crystal	symmetry	method	remark	result	experiment
ErSi2	I41/amd	r2SCAN meta-GGA	-	elastic shear modulus 33.2 GPa; Young's modulus 89.2 GPa; Poisson ratio (ν) 0.34; D_calc 6.62 g/cm³; bulk modulus of elasticity 94.9 GPa; elastic anisotropy (universal index) 1.0	ErSi2 (P6/mmm): density = 7.31 g/cm³ (X-ray density)
YMg₁₁Pt	C2/m, monoclinic	r2SCAN meta-GGA	metallic, and in good metals electrons carry most of the heat	Pugh's ratio B/G 1.62; longitudinal sound velocity 5.29 km s⁻¹; transverse speed of sound 3.08 km s⁻¹; average sound velocity 3.41 km s⁻¹; Debye characteristic temperature 363 K; κph,min 0.81 W/mK	-
Sr12P6O	R-3	r²SCAN+rVV10	-	Vzz(P) -1.79 ×10²¹ V/m²; electric field gradient asymmetry η at the phosphorus nucleus 0.90; Vzz(O) -1.09 ×10²¹ V/m²; electric field gradient asymmetry η at the oxygen nucleus 0.00; modulus of the oxygen nuclear quadrupole coupling e²Qq/h 0.673 MHz; max. NQR freq. (O) 0.202 MHz	-
ZrBr₂Cl₆	C2/c, monoclinic	r²SCAN+rVV10	-	average Bader volume of Zr 12.1 Å^3; average Bader volume of Br 31.0 Å^3; average Bader volume of Cl 31.6 Å^3	-
RbRhNp₂S₄	Cmcm, orthorhombic	r2SCAN meta-GGA	-	Rh-4d N(EF) per eV per Rh atom 0.96; Np-6d N(EF) per eV per Np atom 0.10; Np-5f N(EF) per eV per Np atom 0.57; S-3p N(EF) per eV per S atom 0.15	-
Rb₂AgSb	Cmcm, orthorhombic	r²SCAN+rVV10	-	atomic volume 36.9 Å³/atom	-
Rb4PbGe3Br12	Im-3m	r²SCAN+rVV10	-	E_f -1.21 eV/atom	-
TbMn₆Sn₆	P6/mmm, hexagonal	r2SCAN meta-GGA	-	nearest-neighbour Mn–Sn distance 2.79 Å; nearest-neighbour Tb–Sn distance 3.07 Å	-
HfZr₄N₆	Cmcm, orthorhombic	HSE06 hybrid DFT	-	theoretical Eg 0.00 eV	-
Sc₂Ni₄ZnGe₃	P-4m2, tetragonal	r2SCAN meta-GGA	metallic, and in good metals electrons carry most of the heat	Pugh's ratio B/G 3.24; longitudinal sound velocity 5.34 km s⁻¹; transverse speed of sound 2.50 km s⁻¹; average sound velocity 2.81 km s⁻¹; Debye characteristic temperature 342 K; κph,min 0.96 W/mK	-
Sr₆TeS₄	Cmcm, orthorhombic	r²SCAN+rVV10	-	E_f -2.09 eV/atom	-
TiW	P21/m	r2SCAN meta-GGA	-	perceptual lightness L* 77; colour parameter a* 2; b* 2; C*ab 3	-
TcOs	P-6m2, hexagonal	r2SCAN meta-GGA	-	atomic volume 14.1 Å³/atom	-
Pd₇As₂Te	I4/mmm, tetragonal	r2SCAN meta-GGA	-	total DOS at the Fermi energy calculated with SOC 0.49 per eV per atom	-
Mn₂CoGa	Imm2, orthorhombic	r2SCAN meta-GGA	-	modulus of the gallium nuclear quadrupole coupling e²Qq/h 6.88 MHz; max. NQR freq. (Ga) 3.44 MHz	-
Ta₁₃Mo₃	Amm2, orthorhombic	r2SCAN meta-GGA	-	nearest-neighbour Ta–Mo distance 2.75 Å	-
Cs₃Sb₂I₆Cl₃	P-3m1, trigonal	r²SCAN+rVV10	-	E_above_hull 16 meV atom⁻¹; E_coh per atom 2.72 eV/atom; D_calc 4.43 g/cm³; formation enthalpy with spin-orbit coupling -1.235 eV/atom	-
Sr₄GaSb₄	P4₂/nmc, tetragonal	HSE06 hybrid DFT	-	theoretical Eg 0.00 eV	-
trigonal FeGa₂S₄	-	r²SCAN+rVV10	-	mean Fe spin moment together with the spin it induces in its surroundings 4 μB	-
C10H10Cu2O12	P21/c	r²SCAN+rVV10 shifted to the HSE06 gap	-	long-wavelength limit of the optical refractive index n∞ 1.69; optical permittivity ε_opt 2.86; refractive index at 589 nm 1.72; long-wavelength birefringence 0.166; birefringence at 589 nm 0.180; Abbe number Vd 28	-
Cs2RbVCl6	Fm-3m	r²SCAN+U+rVV10	-	Cs 5p orbital occupancy per atom 6.0; normalized first moment of the occupied Cs 5p projected density of states about the VBM -7.12 eV; Rb 4p orbital occupancy per atom 6.0; normalized first moment of the occupied Rb 4p projected density of states about the VBM -9.37 eV; V 3d orbital occupancy per atom 3.4; normalized first moment of the occupied V 3d projected density of states about the VBM -1.83 eV	-
KNdSiSe₄	P2₁, monoclinic	r²SCAN+rVV10 shifted to the HSE06 gap	-	n (λ = 589 nm, E nearly ⊥ ab) 2.39; index of refraction for b-polarized light (589 nm) 2.46; 589 nm refractive index along an indicatrix axis inclined at 6° to a 2.52	-
SrPd₂GaAl	P4/nmm, tetragonal	r2SCAN meta-GGA	-	perceptual lightness L* 87; colour parameter a* -2; b* 11; C*ab 11	-
Ba₂Zn₃Ga₅	Ibam, orthorhombic	r2SCAN meta-GGA	-	average Bader volume of Ba 26.0 Å^3; average Bader volume of Zn 19.4 Å^3; average Bader volume of Ga 21.9 Å^3	-